an O vacancy with added Cl near the interface of SiO2 on Si(001) (model 2), 0.8 Å into the Si from interface 1; HISS (remark: one site in one model; the passivant doesn't stay bonded at the defect; the same calculation in HSE06 missed its lab check); energy of the +1/-1 charge transition level above the valence-band maximum of silicon: 0.93 eV